DFT results

TaRuNiCu in Pmmm, (001) in-plane biaxial strain of -0.8%
functional: PET-OMat-S (machine-learned potential)
frequency of the lowest Γ-point optical mode (negative values denote imaginary frequencies): 137.2 cm^-1

RbAgTe in P4/nmm
functional: DFT (PBEsol)
theoretical E_g (direct): 0.720 eV

ferroelectric LiTaO3 in R3c, +1.6% biaxial strain in the (10-10) plane
functional: evGW0@r2SCAN
theoretical band gap: 5.81 eV
observed: unstrained LiTaO3 (R3c): band gap = 4.7 eV

SrCuZnGa2 in I-4m2
functional: HSE06 hybrid DFT
remark: without LO-TO splitting
highest Γ-point phonon frequency: 196 cm^-1

BaCaAu2Sb2 in P-3m1
functional: r2SCAN meta-GGA
remark: without LO-TO splitting
highest Γ-point phonon frequency: 183 cm^-1

Sr4CdSnP2As2 in Pm
functional: DFT (PBEsol)
frequency of the lowest Γ-point optical mode (negative values denote imaginary frequencies): 38.77 cm^-1

Pd2Cu2InSn in I4mm, +1.6% biaxial strain in the (110) plane
functional: r2SCAN meta-GGA
ε_⊥ (normal to the (110) plane): -1.319 %

Rb2Zn2AsSb in P-6m2
functional: PET-OMat-S (machine-learned potential)
frequency of the lowest Γ-point optical mode (negative values denote imaginary frequencies): 37.85 cm^-1

Nb2SeS3 in P-3m1
functional: rVV10
V/N: 20.7 Å^3/atom

Si2Ge3C in Imm2, +0.75% shear strain between [010] and [100]
functional: DFT (PBEsol)
frequency of the lowest Γ-point optical mode (negative values denote imaginary frequencies): 88.72 cm^-1

CoCu4Sn in F-43m
functional: DFT (PBEsol)
remark: not the ground state
frequency of the lowest Γ-point optical mode (negative values denote imaginary frequencies): 34.12 cm^-1

FeCoAl2 in Fm-3m, under 5 GPa
functional: DFT (PBEsol)
V/N: 11.1 Å^3/atom